First-principles data

Co6AlGe6 [P6/mmm] was studied in PBE, where its formation energy equals -0.1 eV/atom.
TiIrGe [Pnma] (no spin) was studied in r2SCAN, where its formation energy equals -0.8 eV/atom.
WMoTe4 [P-6m2] was studied in r2SCAN+rVV10, where its formation energy equals -0.2 eV/atom.
Li6SrON2 [R3m] was studied in r2SCAN, where its formation energy equals -0.9 eV/atom.